DFT results

MACE-MPA-0 (machine-learned potential) predicts that Bi1 Co2 O8 Sb1 in No. 71 (remark: without LO-TO splitting) has a top optical phonon of 576 cm-1. PET-MAD-S 1.6 (machine-learned potential) predicts that Cu1 Ga2 S2 Sb1 in No. 119 (remark: without LO-TO splitting) has a top optical phonon of 316 cm-1. HSE06 predicts that Bi2 Fe1 Ta6 in No. 189 (remark: without LO-TO splitting) has a top optical phonon of 242 cm-1. rVV10 gives Ca2NiO3Br in P4/nmm (remark: without LO-TO splitting) a top optical phonon of 589 cm-1. MACE-MPA-0 (machine-learned potential) gives Ag4 Al5 Co1 in No. 123 (remark: without LO-TO splitting) a top optical phonon of 335 cm-1. MACE-MPA-0 (machine-learned potential) gives Ga1 Ge2 Rh3 in No. 191 (remark: without LO-TO splitting) a top optical phonon of 246 cm-1. PET-MAD-S 1.6 (machine-learned potential) gives Ag1 La1 Se1 in No. 129 (remark: without LO-TO splitting) a top optical phonon of 185 cm-1. SevenNet-0 (machine-learned potential) gives Al1 W8 in No. 71 (remark: without LO-TO splitting) a top optical phonon of 286 cm-1. PET-OMat-S (machine-learned potential) gives Y5LiIn4 in P4/mmm (remark: without LO-TO splitting) a top optical phonon of 326 cm-1. PBEsol gives Co1 Fe1 Ni2 in No. 139 (remark: without LO-TO splitting) a top optical phonon of 289 cm-1. r²SCAN+D3(BJ) gives C5H7N11O6 in P-1 (remark: without LO-TO splitting) a top optical phonon of 3550 cm-1. PBEsol gives Al2 In1 Sb3 in No. 44 (+0.75% shear strain between [010] and [100]) (remark: without LO-TO splitting) a top optical phonon of 307 cm-1.